Computed values

- amorphous Ti$_{54}$W$_{36}$N$_{10}$ (a-Ti$_{54}$W$_{36}$N$_{10}$), structure obtained by quenching the liquid: r2SCAN on PBEsol geometries (remark: a learned potential made the glass) rough share of the projected density of states at the Fermi level (on Ti) 64 %, rough share of the projected density of states at the Fermi level (on W) 35 %, rough share of the projected density of states at the Fermi level (on N) 1 %
- amorphous Sc$_{2}$Al (a-Sc$_{2}$Al), structure obtained by quenching the liquid: r2SCAN on PBEsol geometries (remark: a learned potential made the glass) rough share of the projected density of states at the Fermi level (on Sc) 96 %, rough share of the projected density of states at the Fermi level (on Al) 4 %
- cubic NiSi$_{2}$ (Fm$\bar{3}$m), randomly distributed Cl_Si substitutional defects, 2.9 defects per 100 lattice sites, i.e. 4% of the Si sublattice: r2SCAN on PBEsol geometries (remark: many defects may have changed form on relaxing) rough share of the projected density of states at the Fermi level (on Ni) 66 %, rough share of the projected density of states at the Fermi level (on Si) 32 %, rough share of the projected density of states at the Fermi level (on Cl) 2 %
- amorphous Ta$_{48}$Al$_{12}$N$_{40}$ (a-Ta$_{48}$Al$_{12}$N$_{40}$), structure obtained by quenching the liquid: r2SCAN on PBEsol geometries (remark: a learned potential made the glass) rough share of the projected density of states at the Fermi level (on Ta) 89 %, rough share of the projected density of states at the Fermi level (on Al) 2 %, rough share of the projected density of states at the Fermi level (on N) 10 %
- amorphous Ta$_{72}$Al$_{18}$C$_{10}$ (a-Ta$_{72}$Al$_{18}$C$_{10}$), structure obtained by quenching the liquid: r2SCAN on PBEsol geometries (remark: a learned potential made the glass) rough share of the projected density of states at the Fermi level (on Ta) 97 %, rough share of the projected density of states at the Fermi level (on Al) 2 %, rough share of the projected density of states at the Fermi level (on C) 1 %
- amorphous Ti36Si24O40, melt-quenched: r2SCAN on PBEsol geometries (remark: its elements have begun to separate, so it may depend on the cell's size; a learned potential made the glass) rough share of the projected density of states at the Fermi level (on Ti) 89 %, rough share of the projected density of states at the Fermi level (on Si) 6 %, rough share of the projected density of states at the Fermi level (on O) 5 %
- cubic Rh (Fm$\bar{3}$m), randomly distributed W_Rh substitutional defects, defect-to-lattice-site ratio 2.9:100: r2SCAN on PBEsol geometries rough share of the projected density of states at the Fermi level (on Rh) 99 %, rough share of the projected density of states at the Fermi level (on W) 1 %
- amorphous Mo$_{45}$Si$_{30}$C$_{25}$ (a-Mo$_{45}$Si$_{30}$C$_{25}$), structure obtained by quenching the liquid: r2SCAN on PBEsol geometries (remark: some light atoms bonded to each other; a learned potential made the glass) rough share of the projected density of states at the Fermi level (on Mo) 90 %, rough share of the projected density of states at the Fermi level (on Si) 5 %, rough share of the projected density of states at the Fermi level (on C) 5 %
- amorphous Ta$_{48}$N$_{12}$O$_{40}$ (a-Ta$_{48}$N$_{12}$O$_{40}$), structure obtained by quenching the liquid: r2SCAN on PBEsol geometries (remark: not fully relaxed; a learned potential made the glass) rough share of the projected density of states at the Fermi level (on Ta) 91 %, rough share of the projected density of states at the Fermi level (on N) 3 %, rough share of the projected density of states at the Fermi level (on O) 7 %
- cubic Cu (Fm$\bar{3}$m), randomly distributed Pt_Cu substitutional defects, defect-to-lattice-site ratio 2.9:100: r2SCAN on PBEsol geometries rough share of the projected density of states at the Fermi level (on Cu) 94 %, rough share of the projected density of states at the Fermi level (on Pt) 6 %
- amorphous Ti$_{30}$Al$_{45}$N$_{25}$ (a-Ti$_{30}$Al$_{45}$N$_{25}$), structure obtained by quenching the liquid: r2SCAN on PBEsol geometries (remark: its elements have begun to separate, so it may depend on the cell's size; a learned potential made the glass) rough share of the projected density of states at the Fermi level (on Ti) 83 %, rough share of the projected density of states at the Fermi level (on Al) 10 %, rough share of the projected density of states at the Fermi level (on N) 7 %
- amorphous Ta$_{60}$N$_{15}$O$_{25}$ (a-Ta$_{60}$N$_{15}$O$_{25}$), structure obtained by quenching the liquid: r2SCAN on PBEsol geometries (remark: a learned potential made the glass) rough share of the projected density of states at the Fermi level (on Ta) 94 %, rough share of the projected density of states at the Fermi level (on N) 2 %, rough share of the projected density of states at the Fermi level (on O) 4 %
- amorphous Ti60C15N25, melt-quenched: r2SCAN on PBEsol geometries (remark: some light atoms bonded to each other; not fully relaxed; a learned potential made the glass) rough share of the projected density of states at the Fermi level (on Ti) 95 %, rough share of the projected density of states at the Fermi level (on C) 2 %, rough share of the projected density of states at the Fermi level (on N) 3 %
- amorphous Ir$_{60}$Ta$_{15}$N$_{25}$ (a-Ir$_{60}$Ta$_{15}$N$_{25}$), structure obtained by quenching the liquid: r2SCAN on PBEsol geometries (remark: its elements have begun to separate, so it may depend on the cell's size; a learned potential made the glass) rough share of the projected density of states at the Fermi level (on Ir) 87 %, rough share of the projected density of states at the Fermi level (on Ta) 8 %, rough share of the projected density of states at the Fermi level (on N) 5 %
- cubic Mo (Im$\bar{3}$m), randomly distributed Zr_Mo substitutional defects, defect-to-lattice-site ratio 3.0:100: r2SCAN on PBEsol geometries rough share of the projected density of states at the Fermi level (on Mo) 98 %, rough share of the projected density of states at the Fermi level (on Zr) 2 %
- amorphous Mo$_{54}$N$_{36}$O$_{10}$ (a-Mo$_{54}$N$_{36}$O$_{10}$), structure obtained by quenching the liquid: r2SCAN on PBEsol geometries (remark: not fully relaxed; a learned potential made the glass) rough share of the projected density of states at the Fermi level (on Mo) 90 %, rough share of the projected density of states at the Fermi level (on N) 7 %, rough share of the projected density of states at the Fermi level (on O) 2 %
- orthorhombic TiSi$_{2}$ (Fddd), randomly distributed Mo_Ti substitutional defects, 11.9 defects per 100 lattice sites, i.e. 36% of the Ti sublattice: r2SCAN on PBEsol geometries rough share of the projected density of states at the Fermi level (on Ti) 51 %, rough share of the projected density of states at the Fermi level (on Si) 14 %, rough share of the projected density of states at the Fermi level (on Mo) 34 %
- amorphous Ti45Al30O25, melt-quenched: r2SCAN on PBEsol geometries (remark: a learned potential made the glass) rough share of the projected density of states at the Fermi level (on Ti) 92 %, rough share of the projected density of states at the Fermi level (on Al) 4 %, rough share of the projected density of states at the Fermi level (on O) 4 %
- cubic W (Im$\bar{3}$m), randomly distributed As_W substitutional defects, defect-to-lattice-site ratio 3.0:100: r2SCAN on PBEsol geometries rough share of the projected density of states at the Fermi level (on W) 99 %, rough share of the projected density of states at the Fermi level (on As) 1 %
- amorphous Mo$_{45}$Si$_{30}$O$_{25}$ (a-Mo$_{45}$Si$_{30}$O$_{25}$), structure obtained by quenching the liquid: r2SCAN on PBEsol geometries (remark: its elements have begun to separate, so it may depend on the cell's size; a learned potential made the glass) rough share of the projected density of states at the Fermi level (on Mo) 93 %, rough share of the projected density of states at the Fermi level (on Si) 4 %, rough share of the projected density of states at the Fermi level (on O) 3 %
- cubic CoSi$_{2}$ (Fm$\bar{3}$m), randomly distributed Cl_Co substitutional defects, 12.1 defects per 100 lattice sites, i.e. 36% of the Co sublattice: r2SCAN on PBEsol geometries (remark: the lattice partly rebuilt itself on relaxing; a cell changed shape, which a film might not allow; not fully relaxed) rough share of the projected density of states at the Fermi level (on Co) 62 %, rough share of the projected density of states at the Fermi level (on Si) 34 %, rough share of the projected density of states at the Fermi level (on Cl) 5 %